Calculated properties

1. low-density amorphous InGaZnO₄ (5.53 g/cm³), O atom (bonded to 4 In at 2.08 to 2.34 Å), quenched structure 1, no defects: r²SCAN with semicore states (remark: such values missed their lab check; a learned potential made the glass) ¹⁷O QCC (C_Q) 2.39 MHz